Task: estimate the harmonic transition-state theory on optB88-vdW//rev-vdW-DF2 result for the reaction CH2C* → CHC* + H* on Cu(111) (remark: the same calculation in rev-vdW-DF2 missed its lab check on barriers).
Answer: base-10 logarithm of the forward reaction rate constant in s⁻¹ at 200 °C 0.8, base-10 logarithm of the forward reaction rate constant in s⁻¹ at 300 °C 2.9, base-10 logarithm of the forward reaction rate constant in s⁻¹ at 400 °C 4.4 and log10 of the reverse rate constant in s⁻¹ at 300 °C, per site at unit coverages 6.0

Task: estimate the harmonic transition-state theory on rev-vdW-DF2 result for the step in which adsorbed NH₃ and adsorbed O react to give adsorbed NH₂ and adsorbed OH on Ir(111) (remark: this method missed its lab check on barriers).
Answer: log10(kf/s⁻¹) at 200 °C, per site at unit coverages 2.9, log10(kf/s⁻¹) at 300 °C, per site at unit coverages 4.5, log10(kf/s⁻¹) at 400 °C, per site at unit coverages 5.7 and log10 of the reverse rate constant in s⁻¹ at 300 °C, per site at unit coverages 10.1

Task: estimate the harmonic transition-state theory on rev-vdW-DF2 result for the reaction Si2H6* + Br* → SiH3SiH2* + HBr* on Si-terminated C54-TiSi2(111) precovered with 8.8 Br per nm² (1.36 nm² surface supercell) (remark: this method missed its lab check on clean surfaces' barriers; the surface itself rearranges; the layer has a lower arrangement that the search missed; the barrier may be too high, as the path starts above the reactants' lowest state; the layer rearranges into a lower form than its reference; the search may have missed a lower arrangement of the layer; may include a further rebuilding of the surface; the layer is metastable).
Answer: log10(kf/s⁻¹) at 200 °C, per site at unit coverages -10.7, log10(kf/s⁻¹) at 300 °C, per site at unit coverages -6.9 and log10(kf/s⁻¹) at 400 °C, per site at unit coverages -4.2

Task: estimate the harmonic transition-state theory on rev-vdW-DF2 result for BH₃* → BH₂* + H* on Mo(110) precovered with 6.2 Br/nm² (1.12 nm² surface supercell) (remark: this method missed its lab check on clean surfaces' barriers).
Answer: base-10 logarithm of the forward reaction rate constant in s⁻¹ at 200 °C 12.4, base-10 logarithm of the forward reaction rate constant in s⁻¹ at 300 °C 12.5, base-10 logarithm of the forward reaction rate constant in s⁻¹ at 400 °C 12.6 and log10 of the reverse rate constant in s⁻¹ at 300 °C, per site at unit coverages 9.3

Task: estimate the harmonic transition-state theory on RPBE//rev-vdW-DF2 result for the reaction Ru(CH2CHCHCH2)(PhEt)* → Ru(CH2CHCHCH2)* + PhEt* on Ru(0001) precovered with 7.5 NH per nm² (1.59 nm² cell, PhEt: ethylbenzene) (remark: the saddle is mainly another motion than the bond's breaking; may be too fast, as any rise to the separated fragments isn't counted; the reactant is unbound in this method, so this means little).
Answer: base-10 logarithm of the forward reaction rate constant in s⁻¹ at 200 °C 8.0, base-10 logarithm of the forward reaction rate constant in s⁻¹ at 300 °C 9.0 and base-10 logarithm of the forward reaction rate constant in s⁻¹ at 400 °C 9.7

Task: estimate the harmonic transition-state theory on r2SCAN+rVV10//rev-vdW-DF2 result for splitting of chemisorbed SiHBr₂ into adsorbed SiHBr and a bromine adatom on Si-terminated MoSi₂(112) with the tetragonal structure (remark: the same calculation in rev-vdW-DF2 missed its lab check on barriers; the saddle is mainly another motion than the bond's breaking).
Answer: base-10 logarithm of the forward reaction rate constant in s⁻¹ at 200 °C 10.1, base-10 logarithm of the forward reaction rate constant in s⁻¹ at 300 °C 10.5, base-10 logarithm of the forward reaction rate constant in s⁻¹ at 400 °C 10.7 and log10 of the reverse rate constant in s⁻¹ at 300 °C, per site at unit coverages 5.9

Task: estimate the harmonic transition-state theory on RPBE//rev-vdW-DF2 result for the elementary step Al(CH₃)₂Cl₂* → Al(CH₃)₂Cl* + Cl* at the Al/Sc-terminated (111) surface of Al₃Sc.
Answer: base-10 logarithm of the forward reaction rate constant in s⁻¹ at 200 °C 10.5, base-10 logarithm of the forward reaction rate constant in s⁻¹ at 300 °C 10.8, base-10 logarithm of the forward reaction rate constant in s⁻¹ at 400 °C 11.1 and log10 of the reverse rate constant in s⁻¹ at 300 °C, per site at unit coverages 8.8

Q: What does harmonic transition-state theory on RPBE//rev-vdW-DF2 give for the reaction Rh(C2H4)2(acac)* + O* → Rh(C2H4)2* + CH3C(O)2CHC(CH3)O* on Rh(211) (acac: acetylacetonate) (remark: only an estimate, as no saddle converged)?
A: The log10(kf/s⁻¹) at 200 °C, per site at unit coverages is 3.1, the log10(kf/s⁻¹) at 300 °C, per site at unit coverages is 5.0 and the log10(kf/s⁻¹) at 400 °C, per site at unit coverages is 6.3.

Task: estimate the harmonic transition-state theory on RPBE//rev-vdW-DF2 result for the reaction Ta(CH3)3Cl2* + Al(CH3)2* → Ta(CH3)3Cl* + Al(CH3)2Cl* on Al-terminated Al3Ta(110) (remark: an adsorbed state has a lower form, perhaps behind a barrier; only an estimate, as no saddle converged).
Answer: log10(kf/s⁻¹) at 200 °C, per site at unit coverages 6.9, log10(kf/s⁻¹) at 300 °C, per site at unit coverages 7.8 and log10(kf/s⁻¹) at 400 °C, per site at unit coverages 8.5

Q: What does harmonic transition-state theory on rev-vdW-DF2 give for C₂H₄(a) → 2 CH₂(a) over the Al/Rh-terminated RhAl(110) facet (remark: this method missed its lab check on barriers)?
A: The base-10 logarithm of the forward reaction rate constant in s⁻¹ at 200 °C is -6.7, the base-10 logarithm of the forward reaction rate constant in s⁻¹ at 300 °C is -3.3, the base-10 logarithm of the forward reaction rate constant in s⁻¹ at 400 °C is -1.0, the log10 of the reverse rate constant in s⁻¹ at 300 °C, per site at unit coverages is 7.4 and the log₁₀ of the surface reaction probability per collision from the gas phase at 300 °C is -10.3.

Task: estimate the harmonic transition-state theory on optB88-vdW//rev-vdW-DF2 result for the reaction Al(CH3CH(CH2)CH3)3Cl* + Ti(N(CH3)2)2Cl* → Ti(CH3CH(CH2)CH3)(N(CH3)2)2Cl* + Al(CH3CH(CH2)CH3)2Cl* on Al-terminated Al3Ti(110) (remark: the same calculation in rev-vdW-DF2 missed its lab check on barriers; only an estimate, as no saddle converged).
Answer: log10(kf/s⁻¹) at 200 °C, per site at unit coverages -5.4, log10(kf/s⁻¹) at 300 °C, per site at unit coverages -2.6, log10(kf/s⁻¹) at 400 °C, per site at unit coverages -0.6 and log10 of the reverse rate constant in s⁻¹ at 300 °C, per site at unit coverages 2.1

Task: estimate the harmonic transition-state theory on r2SCAN+rVV10//rev-vdW-DF2 result for CNC(CH₂)NC(a) → CH₂CNC(a) + CN(a), CoSi(100), Co/Si termination (remark: the same calculation in rev-vdW-DF2 missed its lab check on barriers; the slab's lower magnetic state isn't used).
Answer: base-10 logarithm of the forward reaction rate constant in s⁻¹ at 200 °C 1.3, base-10 logarithm of the forward reaction rate constant in s⁻¹ at 300 °C 3.2, base-10 logarithm of the forward reaction rate constant in s⁻¹ at 400 °C 4.5 and log10 of the reverse rate constant in s⁻¹ at 300 °C, per site at unit coverages 0.9

Q: What does harmonic transition-state theory on r2SCAN+rVV10//rev-vdW-DF2 give for the reaction MoBr2* → MoBr* + Br* on Si-terminated Mo3Si(110) (remark: the same calculation in rev-vdW-DF2 missed its lab check on barriers)?
A: The base-10 logarithm of the forward reaction rate constant in s⁻¹ at 200 °C is 8.0, the base-10 logarithm of the forward reaction rate constant in s⁻¹ at 300 °C is 8.9, the base-10 logarithm of the forward reaction rate constant in s⁻¹ at 400 °C is 9.5 and the log10 of the reverse rate constant in s⁻¹ at 300 °C, per site at unit coverages is 11.2.

Task: estimate the harmonic transition-state theory on rev-vdW-DF2 result for the reaction W(OH)F4* + H* → WF4* + H2O* on W(110) (remark: this method missed its lab check on barriers; the saddle is only one stage's, and another may be higher; DFT didn't follow the whole path).
Answer: log10(kf/s⁻¹) at 200 °C, per site at unit coverages -5.8, log10(kf/s⁻¹) at 300 °C, per site at unit coverages -2.4, log10(kf/s⁻¹) at 400 °C, per site at unit coverages -0.1 and log10 of the reverse rate constant in s⁻¹ at 300 °C, per site at unit coverages 4.8

Q: What does harmonic transition-state theory on optB88-vdW//rev-vdW-DF2 give for the reaction SiF3* → SiF2* + F* on Si-terminated Mo5Si3(110) (remark: the same calculation in rev-vdW-DF2 missed its lab check on barriers)?
A: The base-10 logarithm of the forward reaction rate constant in s⁻¹ at 200 °C is 6.3, the base-10 logarithm of the forward reaction rate constant in s⁻¹ at 300 °C is 7.5, the base-10 logarithm of the forward reaction rate constant in s⁻¹ at 400 °C is 8.3 and the log10 of the reverse rate constant in s⁻¹ at 300 °C, per site at unit coverages is 9.2.

Task: estimate the harmonic transition-state theory on r2SCAN+rVV10//rev-vdW-DF2 result for *CH₃CH(CH₃)O → *CH₃C(CH₃)O + *H over Ni(111) (remark: the same calculation in rev-vdW-DF2 missed its lab check on barriers).
Answer: base-10 logarithm of the forward reaction rate constant in s⁻¹ at 200 °C 4.6, base-10 logarithm of the forward reaction rate constant in s⁻¹ at 300 °C 6.1, base-10 logarithm of the forward reaction rate constant in s⁻¹ at 400 °C 7.2 and log10 of the reverse rate constant in s⁻¹ at 300 °C, per site at unit coverages 8.4

Q: What does harmonic transition-state theory on optB88-vdW//rev-vdW-DF2 give for the reaction IrH* + H* → Ir* + H₂* on Al/Ir-terminated IrAl(110) (remark: the same calculation in rev-vdW-DF2 missed its lab check on barriers; no saddle was found on the path)?
A: The log10(kf/s⁻¹) at 200 °C, per site at unit coverages is 4.9, the log10(kf/s⁻¹) at 300 °C, per site at unit coverages is 6.9, the log10(kf/s⁻¹) at 400 °C, per site at unit coverages is 8.3 and the log10 of the reverse rate constant in s⁻¹ at 300 °C, per site at unit coverages is 13.1.

Q: What does harmonic transition-state theory on optB88-vdW//rev-vdW-DF2 give for the reaction CH3CHCCCH2* → CH3CCCCH2* + H* on Ru/Si-terminated CsCl-type RuSi(110) (remark: the same calculation in rev-vdW-DF2 missed its lab check on barriers)?
A: The base-10 logarithm of the forward reaction rate constant in s⁻¹ at 200 °C is 1.8, the base-10 logarithm of the forward reaction rate constant in s⁻¹ at 300 °C is 3.8, the base-10 logarithm of the forward reaction rate constant in s⁻¹ at 400 °C is 5.2, the log10 of the reverse rate constant in s⁻¹ at 300 °C, per site at unit coverages is 10.7 and the log₁₀ of the surface reaction probability per collision from the gas phase at 300 °C is 0.0.

Task: estimate the harmonic transition-state theory on rev-vdW-DF2 result for SiI₂OC(CH₃)(CHC(CH₃)(O))_ad → acac_ad + SiI₂_ad on CoSi₂(111) (Si termination) (acac: acetylacetonate) (remark: this method missed its lab check on barriers).
Answer: base-10 logarithm of the forward reaction rate constant in s⁻¹ at 200 °C 7.1, base-10 logarithm of the forward reaction rate constant in s⁻¹ at 300 °C 8.4, base-10 logarithm of the forward reaction rate constant in s⁻¹ at 400 °C 9.3 and log10 of the reverse rate constant in s⁻¹ at 300 °C, per site at unit coverages 10.8

Task: estimate the harmonic transition-state theory on r2SCAN+rVV10//rev-vdW-DF2 result for the reaction Ta((CH3)3CNH)(NH3)* → Ta((CH3)3CN)(NH3)* + H* on N-terminated ε-TaN(10-11) (remark: the same calculation in rev-vdW-DF2 missed its lab check on barriers; the barrier may be too low, as DFT didn't follow the whole path).
Answer: base-10 logarithm of the forward reaction rate constant in s⁻¹ at 200 °C 5.7, base-10 logarithm of the forward reaction rate constant in s⁻¹ at 300 °C 7.1, base-10 logarithm of the forward reaction rate constant in s⁻¹ at 400 °C 8.1 and log10 of the reverse rate constant in s⁻¹ at 300 °C, per site at unit coverages -2.0

Task: estimate the harmonic transition-state theory on r2SCAN+rVV10//rev-vdW-DF2 result for the elementary step Al(C₂H₅)I* + * → Al(C₂H₅)* + I* on θ-CuAl₂(001) with Al termination (remark: the same calculation in rev-vdW-DF2 missed its lab check on barriers; the saddle has no imaginary mode on a rigid slab).
Answer: base-10 logarithm of the forward reaction rate constant in s⁻¹ at 200 °C 8.2, base-10 logarithm of the forward reaction rate constant in s⁻¹ at 300 °C 8.9, base-10 logarithm of the forward reaction rate constant in s⁻¹ at 400 °C 9.5 and log10 of the reverse rate constant in s⁻¹ at 300 °C, per site at unit coverages 8.3

Q: What does harmonic transition-state theory on optB88-vdW//rev-vdW-DF2 give for the reaction SiCl2I* → SiCl2* + I* on Si-terminated IrSi(011) (axes b < a < c) (remark: the same calculation in rev-vdW-DF2 missed its lab check on barriers)?
A: The base-10 logarithm of the forward reaction rate constant in s⁻¹ at 200 °C is 10.2, the base-10 logarithm of the forward reaction rate constant in s⁻¹ at 300 °C is 10.6, the base-10 logarithm of the forward reaction rate constant in s⁻¹ at 400 °C is 10.9 and the log10 of the reverse rate constant in s⁻¹ at 300 °C, per site at unit coverages is 5.2.

Task: estimate the harmonic transition-state theory on r2SCAN+rVV10//rev-vdW-DF2 result for the reaction CNH* → CN* + H* on Al-terminated γ-TiAl(110) (remark: the same calculation in rev-vdW-DF2 missed its lab check on barriers; the slab's lower magnetic state isn't used).
Answer: base-10 logarithm of the forward reaction rate constant in s⁻¹ at 200 °C 4.2, base-10 logarithm of the forward reaction rate constant in s⁻¹ at 300 °C 5.7, base-10 logarithm of the forward reaction rate constant in s⁻¹ at 400 °C 6.9 and log10 of the reverse rate constant in s⁻¹ at 300 °C, per site at unit coverages 1.4

Q: What does harmonic transition-state theory on rev-vdW-DF2 give for Ru(CH₃)Cl(CO)₃* + H* → RuCl(CO)₃* + CH₄* on Al-terminated RuAl(100) (remark: this method missed its lab check on barriers)?
A: The log10(kf/s⁻¹) at 200 °C, per site at unit coverages is 2.2, the log10(kf/s⁻¹) at 300 °C, per site at unit coverages is 4.1, the log10(kf/s⁻¹) at 400 °C, per site at unit coverages is 5.4 and the log10 of the reverse rate constant in s⁻¹ at 300 °C, per site at unit coverages is -6.3.